Compound; Symmetry; System; Theory; Remark; Density of states within about 0.2 eV of the Fermi energy [states/eV per atom]; Electron spin polarization in an energy window around EF [%]; Maximum spin magnetic moment on a single atom [μB]
Ni2AuZn; P4/mmm; at 5 GPa; HSE06; doubtful: the cell isn't fully relaxed; 0.275; -40.19; 0.497
Co3CrV4; P4/mmm; -; rMS-RPBEl; -; 0.692; 63.04; 1.348